Calculated properties

| Formula | Symmetry | Theory | Net magnetic moment [μB per atom] |
|---|---|---|---|
| rhombohedral Na6LaBi3 | R-3m | HSE06 | 0.00 |
| CoAlO3 | R-3 | r2SCAN+U | 0.00 |